crystal, system, functional, remark, enthalpy of reaction at 298 K [eV]
reaction Ru(Me-amd)2(CO)2(g) + 1/2 O2(g) → Ru(s) + 2 CH3NC(CH3)NCH2(g) + 2 CO(g) + H2O(g), "Me-amd: N,N'-dimethylacetamidinate", ωB97M(2) with measured sublimation enthalpies, the same calculation in ωB97M-V missed its lab check, 1.46
reaction WCl6(g) + 3/2 N2H4(g) → W(s) + 3/2 N2(g) + 6 HCl(g), -, ωB97M-V with measured sublimation enthalpies, this method missed its lab check, -1.66